{"formula": "Ba₂Mg₃Al", "sg": "R3̄m", "xc": "r²SCAN", "mean Bader basin volume (Ba) [Å³]": 32.1, "mean Bader basin volume (Mg) [Å³]": 26.2, "mean Bader basin volume (Al) [Å³]": 47.2}
{"formula": "V2AsN", "sg": "P63/mmc", "xc": "r²SCAN", "mean Bader basin volume (V) [Å³]": 8.9, "mean Bader basin volume (As) [Å³]": 19.4, "mean Bader basin volume (N) [Å³]": 10.5}